First-principles data

compound	case	theory	remark	quadrupole coupling C_Q of ¹⁷O [MHz]
amorphous 1:2:1 indium-gallium-zinc oxide	O atom (bonded to 1 In, 1 Ga and 1 Zn; 2.66 Å from the defect) at interstitial H (charge +1; as a hydroxyl; nearest metals Ga at 2.4 Å, Zn at 2.6 Å, Ga at 2.7 Å, Ga at 3.3 Å and In at 3.4 Å)	HSE06 on r²SCAN geometries	such values missed their lab check; a learned potential made the glass	6.13
amorphous In-Zn mixed oxide with a molar In-to-Zn ratio of 5:1	O atom (bonded to 3 In and 1 Zn; to 4 In without the defect; 2.80 Å from the defect) at an O vacancy holding one H (charge +1; as H on metal; the missing O was bonded to 1 In and 2 Zn; nearest metals Zn at 1.8 Å, Zn at 1.9 Å, In at 2.0 Å, In at 3.2 Å and In at 3.7 Å)	HSE06 on r²SCAN geometries	such values missed their lab check; a learned potential made the glass	-2.82
amorphous In-Ga-Zn oxide (In:Ga:Zn = 2:3:1)	O atom (bonded to 2 In and 1 Ga at 1.84 to 2.21 Å), defect-free, quenched sample 6	r²SCAN with semicore states	such values missed their lab check; a learned potential made the glass	5.61
amorphous Ga2O3	O atom (bonded to 3 Ga at 1.78 to 1.96 Å), defect-free, quenched sample 5	LAK on r²SCAN geometries	such values missed their lab check; a learned potential made the glass	4.43
amorphous 2:1:3 indium-gallium-zinc oxide	O atom (bonded to 1 In and 3 Zn; to 1 In and 2 Zn without the defect; 2.96 Å from the defect) at interstitial H (charge -1; as a hydroxyl; nearest metals Zn at 2.3 Å, Zn at 2.3 Å, Zn at 2.5 Å, Zn at 2.6 Å and Zn at 2.8 Å)	HSE06 on r²SCAN geometries	such values missed their lab check; a learned potential made the glass; metals trap two of the electrons, and in HSE06 such forms are almost never as stable as charge +1; includes a lasting rearrangement of the glass	2.52
amorphous Ga-Zn mixed oxide with a molar Ga-to-Zn ratio of 1:1	O atom (bonded to 1 Ga and 3 Zn; to 1 Ga and 2 Zn without the defect; 3.06 Å from the defect) at an O vacancy holding two H (charge 0; as two H on metals; the missing O was bonded to 2 Ga and 1 Zn; nearest metals Ga at 1.7 Å, Ga at 2.9 Å, Ga at 3.1 Å, Zn at 3.6 Å and Ga at 3.7 Å)	LAK on r²SCAN geometries	such values missed their lab check; a learned potential made the glass; includes a lasting rearrangement of the glass; the sign means little, as η is near 1	2.13
amorphous Ga-Zn mixed oxide with a molar Ga-to-Zn ratio of 5:1	O atom (bonded to 2 Ga and 2 Zn at 1.88 to 2.30 Å), no defects, quench #5	r²SCAN with semicore states	such values missed their lab check; a learned potential made the glass	-3.18
amorphous In-Ga mixed oxide with a molar In-to-Ga ratio of 1:2	O atom (bonded to 1 In and 2 Ga at 1.85 to 2.16 Å), no defects, quench #5	LAK on r²SCAN geometries	such values missed their lab check; a learned potential made the glass	5.16